## WSi2 [I4/mmm], P interstitial migration, on the way P takes a site of Si and pushes that atom out, in the fastest direction, along [001], under 1 bar of P2, as if the solution stayed dilute and no compound formed
r²SCAN + harmonic transition-state theory results
remark: not checked against measurements; reaching this path from the most stable site may cost more
log10 permeability in atoms/(m·s) at 100 °C: -75.0
log10 permeability in atoms/(m·s) at 400 °C: -33.4
log10 permeability in atoms/(m·s) at 800 °C: -14.1

## NbB2 [P6/mmm], F interstitial migration, in the fastest direction, within the (001) plane, under 1 bar each of HF and H2, as if the solution stayed dilute and no compound formed
r²SCAN + harmonic transition-state theory results
remark: not checked against measurements; the real crystal is probably full of vacancies, unlike this ideal one
log10 permeability in atoms/(m·s) at 100 °C: -70.5
log10 permeability in atoms/(m·s) at 400 °C: -31.4
log10 permeability in atoms/(m·s) at 800 °C: -13.2

## HfB2 [P6/mmm], O interstitial migration, in the fastest direction, along [001], under 1 bar each of H2O and H2, as if the solution stayed dilute and no compound formed
r²SCAN + harmonic transition-state theory results
remark: not checked against measurements
log10 permeability in atoms/(m·s) at 100 °C: -49.9
log10 permeability in atoms/(m·s) at 400 °C: -18.4
log10 permeability in atoms/(m·s) at 800 °C: -3.7

## TiC [Fm-3m], P migration by the interstitial mechanism, at rest P takes a site of C and pushes that atom out, under 1 bar each of PH3 and H2, as if the solution stayed dilute and no compound formed
PBEsol + harmonic transition-state theory on rescaled r²SCAN geometries and vibrations results
remark: not checked against measurements; the lowest interstitial has a host atom off its site, which may take a high barrier to reach; in the undisturbed crystal it would dissolve less, bind to vacancies more strongly and perhaps move faster; a lower path may have been missed; reaching this path from the most stable site may cost more
log10 permeability in atoms/(m·s) at 100 °C: -76.5
log10 permeability in atoms/(m·s) at 400 °C: -32.1
log10 permeability in atoms/(m·s) at 800 °C: -11.4

## Ru2Al3 [I4/mmm], Ar interstitial migration, in the fastest direction, within the (001) plane, under 1 bar of Ar, as if the solution stayed dilute and no compound formed
r²SCAN + harmonic transition-state theory results
remark: not checked against measurements; the small cell strains the interstitial, raising its energy; the small cell strains the saddle, raising its energy; a lower path may have been missed
log10 permeability in atoms/(m·s) at 100 °C: -145.5
log10 permeability in atoms/(m·s) at 400 °C: -74.1
log10 permeability in atoms/(m·s) at 800 °C: -40.9

## Os [P63/mmc], F interstitial migration, in the fastest direction, along [001], under 1 bar of F2, as if the solution stayed dilute and no compound formed
r²SCAN+rVV10 + harmonic transition-state theory on rescaled r²SCAN geometries and vibrations results
remark: not checked against measurements; reaching this path from the most stable site may cost more
log10 permeability in atoms/(m·s) at 100 °C: -64.0
log10 permeability in atoms/(m·s) at 400 °C: -27.3
log10 permeability in atoms/(m·s) at 800 °C: -10.3

## RuTi [Pm-3m], F migration by the interstitial mechanism, under 1 bar of F2, as if the solution stayed dilute and no compound formed
RPBE + harmonic transition-state theory on rescaled r²SCAN geometries and vibrations results
remark: not checked against measurements
log10 permeability in atoms/(m·s) at 100 °C: -4.3
log10 permeability in atoms/(m·s) at 400 °C: 5.5
log10 permeability in atoms/(m·s) at 800 °C: 10.2

## Ni3Si [Pm-3m], S interstitial migration, under 1 bar each of H2S and H2, as if the solution stayed dilute and no compound formed
RPBE + harmonic transition-state theory on rescaled r²SCAN geometries and vibrations results
remark: not checked against measurements; the small cell strains the interstitial, raising its energy; the small cell strains the saddle, raising its energy; one hop wasn't confirmed by a DFT saddle, so a barrier may be higher
log10 permeability in atoms/(m·s) at 100 °C: -40.1
log10 permeability in atoms/(m·s) at 400 °C: -13.4
log10 permeability in atoms/(m·s) at 800 °C: -1.0

## Ru [P63/mmc], S interstitial migration, in the fastest direction, within the (001) plane, under 1 bar of S2, as if the solution stayed dilute and no compound formed
r²SCAN + harmonic transition-state theory results
remark: not checked against measurements; the small cell strains the interstitial, raising its energy; the small cell strains the saddle, raising its energy
log10 permeability in atoms/(m·s) at 100 °C: -40.9
log10 permeability in atoms/(m·s) at 400 °C: -15.0
log10 permeability in atoms/(m·s) at 800 °C: -2.9

## WN [Pm-3m], He interstitial migration, under 1 bar of He, as if the solution stayed dilute and no compound formed
PBEsol + harmonic transition-state theory on rescaled r²SCAN geometries and vibrations results
remark: not checked against measurements; one saddle of the network is mostly a move of host atoms, with an assumed prefactor; a lower path may have been missed
log10 permeability in atoms/(m·s) at 100 °C: -73.8
log10 permeability in atoms/(m·s) at 400 °C: -33.8
log10 permeability in atoms/(m·s) at 800 °C: -15.2

## Ni3Al [Pm-3m], I interstitial migration, at rest I takes a site of Al and pushes that atom out, under 1 bar of I2, as if the solution stayed dilute and no compound formed
r²SCAN+rVV10 + harmonic transition-state theory on rescaled r²SCAN geometries and vibrations results
remark: not checked against measurements; run without spin, though r2SCAN would give the crystal moments; the lowest interstitial has a host atom off its site, which may take a high barrier to reach; in the undisturbed crystal it would dissolve less, bind to vacancies much more strongly and perhaps move faster; the small cell strains the interstitial, raising its energy; the small cell strains the saddle, raising its energy; one saddle of the network is mostly a move of host atoms, with an assumed prefactor; reaching this path from the most stable site may cost more
log10 permeability in atoms/(m·s) at 100 °C: -87.2
log10 permeability in atoms/(m·s) at 400 °C: -40.7
log10 permeability in atoms/(m·s) at 800 °C: -19.1

## CoSi [P213], P migration by the interstitial mechanism, at rest P takes a site of Si and pushes that atom out, under 1 bar of P2, as if the solution stayed dilute and no compound formed
PBEsol + harmonic transition-state theory on rescaled r²SCAN geometries and vibrations results
remark: not checked against measurements; one hop wasn't confirmed by a DFT saddle, so a barrier may be higher; reaching this path from the most stable site may cost more
log10 permeability in atoms/(m·s) at 100 °C: -52.8
log10 permeability in atoms/(m·s) at 400 °C: -21.5
log10 permeability in atoms/(m·s) at 800 °C: -7.0

## TaN [P-62m], C migration by the interstitial mechanism, at rest C takes a site of N and pushes that atom out, in the fastest direction, along [001], under 1 bar each of CH4 and H2, as if the solution stayed dilute and no compound formed
r²SCAN + harmonic transition-state theory results
remark: not checked against measurements; the lowest interstitial has a host atom off its site, which may take a high barrier to reach; in the undisturbed crystal it would dissolve less, bind to vacancies much more strongly and perhaps move faster; one saddle of the network is mostly a move of host atoms, with an assumed prefactor; a lower path may have been missed; reaching this path from the most stable site may cost more
log10 permeability in atoms/(m·s) at 100 °C: -77.5
log10 permeability in atoms/(m·s) at 400 °C: -30.8
log10 permeability in atoms/(m·s) at 800 °C: -8.8

## ZrC [Fm-3m], B interstitial migration, under 1 bar each of B2H6 and H2, as if the solution stayed dilute and no compound formed
PBEsol + harmonic transition-state theory on rescaled r²SCAN geometries and vibrations results
remark: not checked against measurements
log10 permeability in atoms/(m·s) at 100 °C: -11.7
log10 permeability in atoms/(m·s) at 400 °C: 5.8
log10 permeability in atoms/(m·s) at 800 °C: 14.0

## TiB2 [P6/mmm], C migration by the interstitial mechanism, in the fastest direction, within the (001) plane, under 1 bar each of CH4 and H2, as if the solution stayed dilute and no compound formed
r²SCAN + harmonic transition-state theory results
remark: not checked against measurements; one hop wasn't confirmed by a DFT saddle, so a barrier may be higher; reaching this path from the most stable site may cost more
log10 permeability in atoms/(m·s) at 100 °C: -71.9
log10 permeability in atoms/(m·s) at 400 °C: -27.8
log10 permeability in atoms/(m·s) at 800 °C: -7.1

## NbAl3 [I4/mmm], S migration by the interstitial mechanism, in the fastest direction, nearly isotropic, under 1 bar of S2, as if the solution stayed dilute and no compound formed
r²SCAN + harmonic transition-state theory results
remark: not checked against measurements; reaching this path from the most stable site may cost more
log10 permeability in atoms/(m·s) at 100 °C: -41.3
log10 permeability in atoms/(m·s) at 400 °C: -15.1
log10 permeability in atoms/(m·s) at 800 °C: -2.7

## Pd [Fm-3m], Br interstitial migration, under 1 bar of Br2, as if the solution stayed dilute and no compound formed
r²SCAN+rVV10 + harmonic transition-state theory on rescaled r²SCAN geometries and vibrations results
remark: not checked against measurements; run without spin, though r2SCAN would give the crystal moments; the small cell strains the interstitial, raising its energy; the small cell strains the saddle, raising its energy; the barrier differs much at the rougher settings that chose the path
log10 permeability in atoms/(m·s) at 100 °C: -41.4
log10 permeability in atoms/(m·s) at 400 °C: -14.9
log10 permeability in atoms/(m·s) at 800 °C: -2.6

## CoSi2 [Fm-3m], H interstitial migration, no tunneling, under 1 bar of H2, as if the solution stayed dilute and no compound formed
RPBE + harmonic transition-state theory on rescaled r²SCAN geometries and vibrations results
remark: not checked against measurements
log10 permeability in atoms/(m·s) at 100 °C: 3.1
log10 permeability in atoms/(m·s) at 400 °C: 10.2
log10 permeability in atoms/(m·s) at 800 °C: 13.5

## OsAl [Pm-3m], I interstitial migration, at rest I takes a site of Al and pushes that atom out, under 1 bar each of HI and H2, as if the solution stayed dilute and no compound formed
RPBE + harmonic transition-state theory on rescaled r²SCAN geometries and vibrations results
remark: not checked against measurements; the lowest interstitial has a host atom off its site, which may take a high barrier to reach; the small cell strains the interstitial, raising its energy; the small cell strains the saddle, raising its energy; one saddle of the network is mostly a move of host atoms, with an assumed prefactor; reaching this path from the most stable site may cost more
log10 permeability in atoms/(m·s) at 100 °C: -134.6
log10 permeability in atoms/(m·s) at 400 °C: -67.3
log10 permeability in atoms/(m·s) at 800 °C: -36.0

## RhAl [Pm-3m], S interstitial migration, under 1 bar each of H2S and H2, as if the solution stayed dilute and no compound formed
PBEsol + harmonic transition-state theory on rescaled r²SCAN geometries and vibrations results
remark: not checked against measurements; the small cell strains the interstitial, raising its energy; the small cell strains the saddle, raising its energy
log10 permeability in atoms/(m·s) at 100 °C: -61.8
log10 permeability in atoms/(m·s) at 400 °C: -25.4
log10 permeability in atoms/(m·s) at 800 °C: -8.4

## Mo2C [Pbcn], B interstitial migration, in the fastest direction, along [001], under 1 bar each of B2H6 and H2, as if the solution stayed dilute and no compound formed
PBEsol + harmonic transition-state theory on rescaled r²SCAN geometries and vibrations results
remark: not checked against measurements; one saddle of the network is mostly a move of host atoms, with an assumed prefactor; beyond the dilute limit, so only a formal value
log10 permeability in atoms/(m·s) at 400 °C: 6.7
log10 permeability in atoms/(m·s) at 800 °C: 14.6

## RuAl [Pm-3m], I migration by the interstitial mechanism, at rest I takes a site of Al and pushes that atom out, under 1 bar each of HI and H2, as if the solution stayed dilute and no compound formed
PBEsol + harmonic transition-state theory on rescaled r²SCAN geometries and vibrations results
remark: not checked against measurements; the lowest interstitial has a host atom off its site, which may take a high barrier to reach; the small cell strains the interstitial, raising its energy; the small cell strains the saddle, raising its energy; reaching this path from the most stable site may cost more
log10 permeability in atoms/(m·s) at 100 °C: -113.6
log10 permeability in atoms/(m·s) at 400 °C: -55.3
log10 permeability in atoms/(m·s) at 800 °C: -28.2

## TaC [Fm-3m], P interstitial migration, at rest P takes a site of C and pushes that atom out, under 1 bar each of PH3 and H2, as if the solution stayed dilute and no compound formed
r²SCAN+rVV10 + harmonic transition-state theory on rescaled r²SCAN geometries and vibrations results
remark: not checked against measurements; the small cell strains the interstitial, raising its energy; the small cell strains the saddle, raising its energy; reaching this path from the most stable site may cost more
log10 permeability in atoms/(m·s) at 100 °C: -108.8
log10 permeability in atoms/(m·s) at 400 °C: -50.1
log10 permeability in atoms/(m·s) at 800 °C: -22.8

## ScAl [Pm-3m], He interstitial migration, under 1 bar of He, as if the solution stayed dilute and no compound formed
r²SCAN + harmonic transition-state theory results
remark: not checked against measurements
log10 permeability in atoms/(m·s) at 100 °C: -29.1
log10 permeability in atoms/(m·s) at 400 °C: -8.8
log10 permeability in atoms/(m·s) at 800 °C: 0.7